Simulation summary

Within r²SCAN+U, V4KO10 in Cm is found to have a net magnetic moment μ of 0.00 Bohr magnetons per atom.
Cu4MgCa2 in I4/mcm was studied in r2SCAN, where its 400–700 nm absorption cross section per volume of a sphere in water in the small-particle limit equals 30 μm²/μm³ and its 700–1350 nm absorption cross section per volume of a sphere in water in the small-particle limit equals 5.4 μm²/μm³.